Simulation summary

Crystal; Symmetry; Case; Method; Remark; Result
α-FeP4; P21/c; P vacancy, site 4e at 0.35 0.11 0.15; r2SCAN with HSE06 band edges; further charges may be stable; "unpaired-spin count for q = +1 0.00; unpaired-spin count for q = 0 1; unpaired-spin count for q = -1 2; unpaired-spin count for q = -2 1"
BaIr₂B₂(103); #139; terminated by half a plane of Ba, with B beneath; r2SCAN meta-GGA; -; E_vac − EF 3.02 eV
rock-salt YTe(100); -; YTe-terminated, with YTe beneath; r2SCAN+rVV10; -; E_vac − EF 3.27 eV
ScFe6Ge4; R-3m; (0001) surface, ending in Ge over 3 Fe; r2SCAN meta-GGA; -; specific surface energy 1.57 J m⁻²
K(H₂SO₄)(HSO₄); #14; (011) face, H-terminated, with 2 O and H beneath, from the bulk band edges; r2SCAN meta-GGA; -; E_vac − E_VBM 7.43 eV
Cd(CH4N2S)2(SCN)2·2H2O; P-1; N vacancy, site 2i at 0.31 0.15 0.08, in equilibrium with the phases into which the crystal would decompose; r2SCAN+rVV10 with HSE06 band edges; -; "formation energy at the VBM for charge state +1 -0.38 eV; formation energy at the VBM for charge state 0 2.03 eV; formation energy at the VBM for charge state -1 4.72 eV; formation energy at the VBM for charge state -2 8.02 eV; formation energy at the VBM for charge state -3 11.70 eV"
ZnV₂O₆; #60; point defect N_O, site 8d at 0.08 0.12 0.6, in the growth that favours it most; r2SCAN with HSE06 band edges; further charges may be stable; "formation energy at the VBM for charge state +3 -1.38 eV; formation energy at the VBM for charge state +2 0.43 eV; formation energy at the VBM for charge state +1 2.47 eV; formation energy at the VBM for charge state 0 4.33 eV; formation energy at the VBM for charge state -1 5.84 eV"
Rb2Cu2TiS4; P42/mcm; F on S's site; HSE06 hybrid DFT; further charges may be stable; "ε(+/0) − Ev 1.60 eV; donor ionization energy (+/0) 1.04 eV"
V₃Si₀.₂₅Sn₀.₇₅; #223; random alloy; r2SCAN meta-GGA; -; site-averaged size of the atomic-sphere spin moment on vanadium 0.92 μ_B
CoAl₂O₄(110); #227; terminated by half a plane of Al, with O beneath; r2SCAN+U; -; local magnetic moment of the topmost Co atoms 2.50 μ_B
Cd2Sn2AsP3; C2; As vacancy; r2SCAN+rVV10 with HSE06 band edges; further charges may be stable; "zero-phonon line (ZPL) for hole capture at q = -1 0.60 eV; relaxation energy for hole capture in charge state -1 0.14 eV; ⟨ħω⟩ (h⁺ capture, initial q = -1) 20 meV; S (Huang–Rhys, lower bound) for h⁺ capture at q = -1 6.8; classical activation barrier to radiationless hole capture at a centre of charge -1 0.40 eV; Eem (radiative h⁺ capture, initial charge -1) 0.47 eV"
rhombohedral BaBiO₃(112̄0); #148; O-terminated, with O and O beneath; r2SCAN meta-GGA; -; shift of the outer O atoms toward the vacuum, relative to the slab midplane -0.51 angstrom
zircon-type HfSiO₄; -; (Ti_Hf + V_Hf) complex; HSE06 hybrid DFT; "Ti_Hf–v_Hf(-4) may not be converged; Ti_Hf–v_Hf(-5) may not be converged"; "ε(4-/5-) − Ev 5.55 eV; Ec − ε(4-/5-) 1.69 eV"
Mg3CdO4; Pmn21; (100) surface, ending in MgCdO2 over O, from the bulk band edges; r2SCAN meta-GGA; -; E_vac − E_VBM 5.99 eV
Cd₀.₅Mg₀.₅GeAs₂; #122; random alloy; r2SCAN+rVV10; -; ΔHf -0.24 eV/atom
AgNb3O8; Ibam; (011) surface, ending in O over O, from the bulk band edges; r2SCAN meta-GGA; -; E_vac − E_VBM 7.48 eV